Simulation summary

With r2SCAN, we obtain for UCoC2 (space group P4/nmm) an E_f of -0.2 eV per atom.
Calculations on ordered W0.5Mo0.5O3 (space group Pmn21, orthorhombic) with r²SCAN+D4 yield a total magnetic moment per atom of 0.0 μ_B/atom.
Calculations on the (11-20) surface of Ca2Ge3O8 (space group R-3c, rhombohedral) with r2SCAN yield a γ_surf of 0.9 J/m².
With r2SCAN, we obtain for Be6PbGe5P12 (space group P1) an E_f of -0.3 eV per atom.
With r2SCAN, we obtain for the (131) surface of LuHfTaN4 (space group Cmc21) a γ_surf of 1.8 J/m².
With r²SCAN+rVV10, we obtain for a dilute O impurity in ScZr3C3 (space group P2/m, monoclinic) an E_sol(O_C) of -7.75 eV, a ΔH_sol(O on C site) at saturation of -0.74 eV and a change in supercell volume on replacing one carbon atom with oxygen of -4.0 Å3.
Calculations on Er3O3SeCl (space group R-3m, rhombohedral) with r²SCAN+rVV10 yield a density of 7.97 g/cm3 and an energy above the convex hull of competing phases of 1 meV atom⁻¹.
Calculations on Cs6OTe (space group P21/m, monoclinic) with r²SCAN+rVV10 yield an atomic volume of 54 Å³/atom.
With r²SCAN+rVV10, we obtain for β-CuGaO2 a shear elastic modulus of 34 GPa and a Young's modulus of 93 GPa.
With r2SCAN, we obtain for ordered CoSe0.5S1.5 (space group Pm, monoclinic) a maximum atomic magnetic moment μ_max of 1.13 Bohr magnetons, a J_s of 0.26 T, a magnitude of the spin polarization at the Fermi level of 100 % and an energy change from FM to the most stable non-FM ordering of 53 meV per magnetic atom.
With vdW-DF-cx, we obtain for Nb3WSe8 (space group P63/mmc) an E_f of -0.8 eV per atom.
With r2SCAN, we obtain for La12NiBi6Se5 (space group C2/m, monoclinic) a density of 7.18 g/cm3, an energy above the convex hull of competing phases of 45 meV atom⁻¹, a crystal binding energy relative to isolated atoms of 4.83 eV per atom and a density of states at the Fermi level of 0.36 per eV per atom.